Simulation summary

Within r2SCAN, Pb3Hg5S6Se2 (P3m1) (on the lattice of Cd3Hg5S6Se2) (remark: doubtful: the gap is so narrow that the bands may be crossed or inverted) is found to have a theoretical band-gap energy of 0.0 eV.